Q: What does LAK give for the O vacancy in Pt(111)/m-HfO$_2$(010)/Pt(111) (interface 2, m-HfO$_2$ side, 6.3 Å from the electrode's surface plane, site bonded to 3 Hf, 9.4×10¹³ /cm²) (remark: one site in one model; includes a false magnetism of the electrode)?
A: The charge state at the electrode's Fermi level is 2 e and the number of Bader electrons that the electrode gains from the defect is 0.94.

Q: What does CCSD(T)//PBE0-D3(BJ) give for the gas-phase reaction ReF → Re + F (remark: a ground state's spin is unsure)?
A: The bond dissociation enthalpy at 298 K is 391.4 kJ/mol.

Q: What does ωB97M-V//ωB97X-D3(BJ) give for the gas-phase dissociative electron attachment e⁻ + HfMeCl2 → HfCl2⁻ + CH3 (remark: not checked against measurements)?
A: The thermochemical threshold energy at 0 K is 1.78 eV.

Task: estimate the optB88-vdW//rev-vdW-DF2 result for the reaction CCCC* → CCC* + C* on Rh(111) (remark: not checked against measurements).
Answer: reaction energy (each species adsorbed separately) -0.27 eV

Task: estimate the DFT (r2SCAN) result for O at the Mo/TiN coincidence phase boundary, (110) plane of Mo against the Ti-terminated (111) plane of TiN (most stable interstitial configuration, interfacial area of 0.98 nm² per solute, 14:13 surface-cell matching, rotated 0.8°, strains of 0.2% and -2.7% applied to TiN) (remark: not checked against measurements; an idealized interface, with no sites tried inside the TiN).
Answer: segregation energy from an interstitial site in bulk Mo (negative if bound) -3.33 eV

Q: What does transition-state theory on r2SCAN+rVV10 give for the reaction GaCl3(g) → GaCl2* + Cl* (dissociative adsorption) at the two atoms of one dimer (bare Ge and bare Ge) on Ge(001)-(2×1) with all other surface sites capped by Cl (2.56 nm² simulation cell) (remark: this method missed its lab check on barriers; a higher saddle may lie on the way; a lower path may exist; the saddle covers only a later part of the step)?
A: The log10 of the rate constant of crossing the barrier in s⁻¹ (from the start of the path, 300 °C) is 12.1, the log10 of the rate constant of crossing the barrier in s⁻¹ (from the start of the path, 400 °C) is 12.2 and the log10 of the rate constant of crossing the barrier in s⁻¹ (from the start of the path, 500 °C) is 12.2.

Q: What does r2SCAN+rVV10 on r2SCAN geometries give for an extra Sc atom in hydrogenated amorphous silicon carbonitride (SiCN:H) with 39% H (charge +1, mean over cells) (remark: not checked against measurements; the glass is a bond-switching model; an electronic state is unsure)?
A: The barrier to migrate 10 Å from its lowest site is 4.03 eV.

Task: estimate the one-shot HSE06 on r2SCAN+rVV10 orbitals and geometries result for an unsupported 5-cation-layer HfO$_2$ (101) slab cleaved from the tetragonal P42/nmc phase (indices based on a 3.6 × 3.6 × 5.2 Å unit cell, -1.5% in-plane biaxial strain, no adsorbates) (remark: not checked against measurements; the k-mesh can miss a band edge).
Answer: electron affinity (from the bulk band edge, mean of both faces) 2.12 eV